Calculated properties

formula & space group & functional & mean distance from Y to its 6 nearest neighbours [Å] \\
\hline
Y4PSbBi2 & P2/m & DFT (r2SCAN) & 3.069 \\
Y$_{2}$Sc$_{2}$As$_{3}$S & Cmmm & DFT (r2SCAN) & 2.806 \\